{"formula": "RuHf", "case": "(110) thin film, ~9 Å thick, outermost Hf replaced by Al", "xc": "DFT (PBEsol)", "density of states within about 0.2 eV of the Fermi level [states/eV per atom]": 0.575}
{"formula": "BaMgGe", "sg": "P4/nmm", "case": "(100) surface, 11.6 Å film", "xc": "DFT (PBEsol)", "remark": "doubtful", "density of states within about 0.2 eV of the Fermi level [states/eV per atom]": 0.273}
{"formula": "WGeSi", "case": "(100) film, about 8 Å thick, with C for the outermost Ge", "xc": "DFT (PBE)", "density of states within about 0.2 eV of the Fermi level [states/eV per atom]": 0.468}
{"formula": "face-centered cubic Ba(111) surface", "case": "14.3 Å thick film", "xc": "DFT (PBEsol)", "remark": "doubtful", "density of states within about 0.2 eV of the Fermi level [states/eV per atom]": 1.803}
{"formula": "CuFe(110) surface", "sg": "P4/mmm, no. 123", "case": "3.5 Å thick film", "xc": "LDA (VWN)", "density of states within about 0.2 eV of the Fermi level [states/eV per atom]": 1.077, "spin polarisation near the Fermi level [%]": -72.16, "largest spin moment on one atom [μB]": 2.632}
{"formula": "TaC", "case": "(110) thin film, ~8 Å thick, outermost Ta replaced by Nb", "xc": "DFT (r2SCAN)", "density of states within about 0.2 eV of the Fermi level [states/eV per atom]": 0.293}
{"formula": "CuCoTi2(010) surface", "sg": "P21/m, no. 11", "case": "4.5 Å thick film", "xc": "DFT (PBEsol)", "density of states within about 0.2 eV of the Fermi level [states/eV per atom]": 1.232}
{"formula": "LaC2", "case": "(110) thin film, ~14 Å thick, outermost La replaced by Y", "xc": "DFT (PBEsol)", "density of states within about 0.2 eV of the Fermi level [states/eV per atom]": 0.314}
{"formula": "ZrTe2", "sg": "P-3m1", "case": "sheet, 3 layers", "xc": "DFT (r2SCAN)", "density of states within about 0.2 eV of the Fermi level [states/eV per atom]": 0.260}
{"formula": "C54-TiSi2(001) surface", "case": "6.4 Å thick film", "xc": "revPBE", "density of states within about 0.2 eV of the Fermi level [states/eV per atom]": 0.912}
{"formula": "WTaGe2Si2(100) surface", "sg": "C2/m, no. 12", "case": "4.1 Å thick film", "xc": "DFT (PBEsol)", "density of states within about 0.2 eV of the Fermi level [states/eV per atom]": 0.880}
{"formula": "Si2C3", "case": "(001) thin film, ~8 Å thick, outermost Si replaced by Ge", "xc": "DFT (PBE)", "density of states within about 0.2 eV of the Fermi level [states/eV per atom]": 0.344}